{"compound": "fcc Tl", "system": "at the r2SCAN equilibrium geometry", "method": "DFT (PBEsol)", "remark": "the lattice has imaginary phonons at 295 K in one or more functionals", "Fermi velocity averaged over the Fermi surface [×10⁵ m/s]": 12.8}
{"compound": "LaOs2", "space_group": "P63/mmc", "system": "r2SCAN structure", "method": "DFT (PBEsol)", "Fermi velocity averaged over the Fermi surface [×10⁵ m/s]": 3.32}
{"compound": "B2 CaTl", "system": "at the r2SCAN equilibrium geometry", "method": "DFT (r2SCAN)", "Fermi velocity averaged over the Fermi surface [×10⁵ m/s]": 10.7}
{"compound": "shandite-type Rh3Pb2S2", "system": "at the r2SCAN equilibrium geometry", "method": "DFT (r2SCAN)", "Fermi velocity averaged over the Fermi surface [×10⁵ m/s]": 3.58}
{"compound": "hexagonal Na2AuSn3", "space_group": "P63/mmc", "system": "at the r2SCAN equilibrium geometry", "method": "r²SCAN+SOC", "Fermi velocity averaged over the Fermi surface [×10⁵ m/s]": 4.72}
{"compound": "trigonal Ba7Al13", "space_group": "P-3m1", "system": "at the r2SCAN equilibrium geometry", "method": "LAK", "Fermi velocity averaged over the Fermi surface [×10⁵ m/s]": 6.06}
{"compound": "orthorhombic SrPdIn", "space_group": "Pnma", "system": "at the r2SCAN equilibrium geometry, lattice constants ordered b < a < c", "method": "r²SCAN+SOC", "Fermi velocity averaged over the Fermi surface [×10⁵ m/s]": 5.71}
{"compound": "monoclinic BaPd2Bi2", "space_group": "P21/m", "system": "at the r2SCAN equilibrium geometry, lattice constants ordered b < a < c", "method": "hybrid DFT (HSE06)", "remark": "without dispersion, so weakly bound layers or chains may lie too far apart", "Fermi velocity averaged over the Fermi surface [×10⁵ m/s]": 6.79}
{"compound": "β-NiAl", "system": "at the r2SCAN equilibrium geometry", "method": "LAK", "Fermi velocity averaged over the Fermi surface [×10⁵ m/s]": 7.58}
{"compound": "cubic Zr3Au2Al", "space_group": "Fd-3m", "system": "at the r2SCAN equilibrium geometry", "method": "r²SCAN+SOC", "Fermi velocity averaged over the Fermi surface [×10⁵ m/s]": 1.82}
{"compound": "orthorhombic Li2BaSi", "space_group": "Pmmn", "system": "r2SCAN-optimized geometry with lattice parameters a < c < b", "method": "DFT (r2SCAN)", "remark": "its Fermi surface is small, so slight doping could change this greatly", "Fermi velocity averaged over the Fermi surface [×10⁵ m/s]": 2.77}
{"compound": "CaAuIn2", "space_group": "Cmcm", "system": "r2SCAN structure, axes a < c < b", "method": "DFT (PBEsol)", "Fermi velocity averaged over the Fermi surface [×10⁵ m/s]": 8.26}
{"compound": "PdCu4", "space_group": "P42/m", "system": "r2SCAN structure", "method": "hybrid DFT (HSE06)", "Fermi velocity averaged over the Fermi surface [×10⁵ m/s]": 10.5}
{"compound": "3R-Ta2CS2", "space_group": "R-3m", "system": "r2SCAN structure", "method": "DFT (PBEsol)", "remark": "without dispersion, so weakly bound layers or chains may lie too far apart", "Fermi velocity averaged over the Fermi surface [×10⁵ m/s]": 6.37}
{"compound": "tetragonal MgPt5As", "space_group": "P4/mmm", "system": "at the r2SCAN equilibrium geometry", "method": "DFT (PBEsol)", "Fermi velocity averaged over the Fermi surface [×10⁵ m/s]": 5.72}
{"compound": "cubic Lu3SnC", "space_group": "Pm-3m", "system": "at the r2SCAN equilibrium geometry", "method": "r²SCAN+SOC", "Fermi velocity averaged over the Fermi surface [×10⁵ m/s]": 4.92}